Computed values

Ag2Bi in P6/mmm; LAK (remark: doubtful); density of states within about 0.2 eV of the Fermi level 0.384 states/eV per atom
orthorhombic ZnGeN2 in Pna21, +0.5% biaxial strain in the (001) plane; PBE; longest distance from N to its first shell of neighbours 2.074 Å; strain normal to the (001) plane -0.240 %